Crystal & Symmetry & Case & Functional & Remark & Result \\
\hline
(010)-oriented Sr2PdCuAs4 surface & Amm2, orthorhombic & 11.0 Å film & r2SCAN meta-GGA & doubtful & average DOS within approximately ±0.2 eV of the Fermi level 0.486 states/eV per atom \\
trirutile Li2GeF6 & - & - & HSE06 hybrid DFT & - & enthalpy of formation -2.86 eV per atom \\
1T-SiTe2 & - & substitutional Bi on the Te site, 1 in 36 & r²SCAN+rVV10 & doubtful: it includes the strain energy of another functional's geometry & substitution energy E_sub 0.72 eV \\
(001)-oriented In6GaBi2 surface & C2/m, monoclinic & 7.9 Å film & r²SCAN+D4+SOC & - & calculated band-gap energy 0.00 eV \\